tetragonal Ga2 S4 Sb1 (I4/m), under biaxial strain of +2.4% in the (001) plane, other dimensions fixed by hybrid DFT (HSE06) (remark: without LO-TO splitting) → ω_max(Γ) 394 cm⁻¹
RbYS2 (P63/mmc), +1.5% biaxial strain in the (10-10) plane by DFT (r2SCAN) (remark: without LO-TO splitting) → ω_max(Γ) 309 cm⁻¹
rhombohedral Ge2 Se1 Te1 (R3m) by DFT (LDA) (remark: without LO-TO splitting) → ω_max(Γ) 213 cm⁻¹
tetragonal Nb1 Ti1 Zn2 (P4/mmm), uniaxial [100] strain of +1% by HSE12 (remark: without LO-TO splitting) → ω_max(Γ) 291 cm⁻¹